Computed values

1. wurtzite AlN with Sr on 4.17% of the cation sites and Hf on 4.17% of the cation sites, stress-free, one quasi-random Al44Sr2Hf2N48 cell: DFT-HSE06 (remark: the same calculation in r2SCAN+rVV10 missed its lab check) kt² 8.6 %
2. Ru(acac)2(CO)2 adsorbed on Ru(0001) precovered with 13.2 Al per nm², 1.59 nm² cell, acac: acetylacetonate: rev-vdW-DF2 (remark: the surface itself rearranges; the search may have missed a lower arrangement of the layer) nearest surface Al distance from adsorbate C 2.04 Å, nearest surface Al distance from adsorbate O 1.81 Å, r_max(C–C), adsorbate-internal bonds 1.53 Å, longest intra-adsorbate Ru-O bond length 2.20 Å, longest intra-adsorbate C-O bond length 1.46 Å, longest intra-adsorbate Ru-C bond length 1.91 Å
3. a-In–Ga–Zn–O with cation ratio In:Ga:Zn = 4:2:3, Zn atom (bonded to 5 O; 3.16 Å from the defect) at interstitial H (charge -1; as H on metal; nearest metals In at 1.8 Å, In at 2.1 Å, Zn at 2.5 Å, Ga at 2.5 Å and Zn at 3.2 Å): DFT-r2SCAN (remark: not checked against measurements; a learned potential made the glass; usually not the lowest form at this charge; without the cell's charged background, about 0.2 eV higher per unit of positive charge; with the core hole its sign may differ) initial-state Zn 1s binding energy relative to the average for zinc in the defect-free film -0.64 eV, ΔE_B(Zn 1s, initial state) with respect to the same site in the defect-free cell 0.23 eV
4. 2×1-reconstructed Si(001), otherwise Br-terminated, reaction SiHCl3(g) → SiHCl2* + Cl* (dissociative adsorption) at the two atoms of one dimer (bare Si and bare Si), 2.36 nm² cell: r2SCAN+rVV10 length of the newly formed Si-Si bond in the product 2.38 Å, formed Cl-Si bond length in the final state (FS) 2.07 Å